Calculations on the (V_La + H_i) complex in rhombohedral perovskite lanthanum aluminium oxide (charge -2, C2 symmetry, local vibrational mode: the highest of 2, mainly a stretch of O-H) with DFT-r2SCAN yield a single-mode anharmonic fundamental ν01 of 3519 cm^-1, a first-overtone band position including anharmonicity of 6879 cm^-1, an anharmonic fundamental wavenumber with deuterium substituted for hydrogen of 2591 cm^-1, an anharmonic H/D frequency ratio of 1.358 and a relative frequency shift due to anharmonicity Δν_anh/ν_harm of -4.2 %.